Calculated properties

With r2SCAN+rVV10, we obtain for Mg3Mn(BF4)8 (P2/m) a ΔE_f of -3.24 eV atom⁻¹. With DFT (r2SCAN), we obtain for CoNi3Al4 (Im-3m) a density of 6.07 g/cm3, an energy relative to competing phases of -2 meV atom⁻¹, a crystal binding energy relative to isolated atoms of 4.78 eV atom⁻¹ and a DOS(E_F) of 0.37 per eV per atom. With DFT (PBEsol), we obtain for the (11-23) face of hR24-WB3 an E_surf of 3.19 J/m2. With DFT (r2SCAN), we obtain for CaCoO2 (R-3m) a net magnetization of 0.00 μB per atom.